First-principles data

Task: estimate the r2SCAN-D4//rev-vdW-DF2 result for the sublimation 1/2 Ga2(tBu)4(C2H6NO)2(s) → GaC10H24NO(g) (C2H6NO has SMILES CN(C)[O-]) (molecular crystal, space group P-1, 2 formula units per primitive cell) (remark: the same calculation in rev-vdW-DF2 missed its lab check on differences between like compounds).
Answer: electronic energy change on sublimation (no vibrational terms) 138.8 kJ mol⁻¹ and latent heat of sublimation at 298 K, estimated by subtracting 2RT from the static energy 133.8 kJ mol⁻¹

Task: estimate the r2SCAN+rVV10//rev-vdW-DF2 result for the reaction (1/2) Co2(CO)8(cr) → CoC4O4(g) (molecular crystal, space group P21/m, 4 formula units per primitive cell) (remark: the same calculation in rev-vdW-DF2 missed its lab check on differences between like compounds).
Answer: electronic energy change on sublimation (no vibrational terms) 140.4 kJ mol⁻¹ and sublimation enthalpy ΔH_sub at 298 K 133.3 kJ mol⁻¹

Task: estimate the rev-vdW-DF2 result for solid Ru(tmeda)(acac)2 (molecular crystal, space group P-1, 2 formula units per primitive cell) (remark: this method missed its lab check on differences between like compounds; this functional's sublimation energies depend on the pseudopotentials).
Answer: electronic energy change on sublimation (no vibrational terms) 131.5 kJ mol⁻¹, latent heat of sublimation at 298 K, estimated by subtracting 2RT from the static energy 126.5 kJ mol⁻¹, ΔE (crystal → unrelaxed gas-phase molecules) 138.0 kJ mol⁻¹ and energy change on relaxing an isolated molecule from its crystal geometry -6.6 kJ mol⁻¹

Q: What does r2SCAN+rVV10//rev-vdW-DF2 give for the sublimation 1/2 Ga2(C6H9F3NO)2(Me)4(s) → GaC8F3H15NO(g) (C6H9F3NO has SMILES CC(C)(C)N=C([O-])C(F)(F)F) (molecular crystal, space group P21/c, 2 formula units per primitive cell, hypothetical packing copied from the Al analogue, an ordered model of a disordered crystal) (remark: the same calculation in rev-vdW-DF2 missed its lab check on differences between like compounds)?
A: The electronic energy change on sublimation (no vibrational terms) is 93.7 kJ mol⁻¹ and the latent heat of sublimation at 298 K, estimated by subtracting 2RT from the static energy is 88.8 kJ mol⁻¹.

Q: What does PBE0-D4//rev-vdW-DF2 give for solid Sn(tBu)2(C5H4NSe)2 (C5H4NSe has SMILES [Se-]c1ccccn1) (molecular crystal, space group C2, 1 formula unit per primitive cell) (remark: the same calculation in rev-vdW-DF2 missed its lab check on differences between like compounds)?
A: The electronic energy change on sublimation (no vibrational terms) is 138.4 kJ mol⁻¹, the sublimation enthalpy ΔH_sub at 298 K is 135.2 kJ mol⁻¹ and the DFT-D4 dispersion term in the electronic sublimation energy is 146.8 kJ mol⁻¹.

Task: estimate the r2SCAN+rVV10//rev-vdW-DF2 result for the sublimation Ga2(C2H6NO)2(Me)4(s) → Ga2(C2H6NO)2(Me)4(g) (C2H6NO has SMILES CN(C)[O-]) (molecular crystal, space group P21/c, 2 formula units per primitive cell) (remark: the same calculation in rev-vdW-DF2 missed its lab check on differences between like compounds).
Answer: electronic energy change on sublimation (no vibrational terms) 109.9 kJ mol⁻¹ and sublimation enthalpy ΔH_sub at 298 K 104.9 kJ mol⁻¹

Q: What does PBE0-D4//rev-vdW-DF2 give for solid Zr(C13H19)(C7H7) (C13H19 has SMILES C=C(C)[CH-]C1=CCC2CC1C2(C)C, C7H7 has SMILES C1=CC=C[CH-]C=C1) (molecular crystal, space group P212121, 4 formula units per primitive cell) (remark: the same calculation in rev-vdW-DF2 missed its lab check on differences between like compounds)?
A: The electronic energy change on sublimation (no vibrational terms) is 105.9 kJ mol⁻¹, the latent heat of sublimation at 298 K, estimated by subtracting 2RT from the static energy is 100.9 kJ mol⁻¹ and the DFT-D4 dispersion term in the electronic sublimation energy is 119.2 kJ mol⁻¹.

Q: What does PBE0-D4//rev-vdW-DF2 give for the sublimation 1/2 Ga2(NEt2)2H4(s) → GaC4H12N(g) (molecular crystal, space group P21/c, 2 formula units per primitive cell, hypothetical packing copied from the Al analogue) (remark: the same calculation in rev-vdW-DF2 missed its lab check on differences between like compounds)?
A: The electronic energy change on sublimation (no vibrational terms) is 144.5 kJ mol⁻¹ and the latent heat of sublimation at 298 K, estimated by subtracting 2RT from the static energy is 139.6 kJ mol⁻¹.

Q: What does rev-vdW-DF2 give for the sublimation 1/2 Hf2(C6H18N4Si)2(NMe2)4(s) → HfC10H30N6Si(g) (C6H18N4Si has SMILES CN(C)[Si]([N-2])(N(C)C)N(C)C) (molecular crystal, space group P21/c, 2 formula units per primitive cell) (remark: this method missed its lab check on differences between like compounds; this functional's sublimation energies depend on the pseudopotentials)?
A: The electronic energy change on sublimation (no vibrational terms) is 298.1 kJ mol⁻¹ and the sublimation enthalpy ΔH_sub at 298 K is 294.0 kJ mol⁻¹.

Task: estimate the r2SCAN+rVV10//rev-vdW-DF2 result for the sublimation 1/2 Ga2(dmae)2(Me)4(s) → GaC6H16NO(g) (molecular crystal, space group Pna21, hypothetical packing copied from the In analogue) (remark: the same calculation in rev-vdW-DF2 missed its lab check on differences between like compounds).
Answer: electronic energy change on sublimation (no vibrational terms) 114.0 kJ mol⁻¹ and sublimation enthalpy ΔH_sub at 298 K 109.1 kJ mol⁻¹

Q: What does PBE0-D4//rev-vdW-DF2 give for solid Al(C7H9N)Cl3 (C7H9N has SMILES Cc1cncc(C)c1) (molecular crystal, space group P-1, 2 formula units per primitive cell, hypothetical packing copied from the Ga analogue) (remark: the same calculation in rev-vdW-DF2 missed its lab check on differences between like compounds)?
A: The electronic energy change on sublimation (no vibrational terms) is 118.5 kJ mol⁻¹, the sublimation enthalpy ΔH_sub at 298 K is 111.9 kJ mol⁻¹ and the DFT-D4 dispersion term in the electronic sublimation energy is 95.9 kJ mol⁻¹.

Task: estimate the rev-vdW-DF2 result for solid Ga(C4H11N)(Me)Cl2 (C4H11N has SMILES CC(C)(C)N) (molecular crystal, space group P212121, 4 formula units per primitive cell, hypothetical packing copied from the Al analogue) (remark: this method missed its lab check on differences between like compounds; this functional's sublimation energies depend on the pseudopotentials).
Answer: electronic energy change on sublimation (no vibrational terms) 117.8 kJ mol⁻¹, sublimation enthalpy ΔH_sub at 298 K 112.4 kJ mol⁻¹, ΔE (crystal → unrelaxed gas-phase molecules) 130.0 kJ mol⁻¹ and energy change on relaxing an isolated molecule from its crystal geometry -12.2 kJ mol⁻¹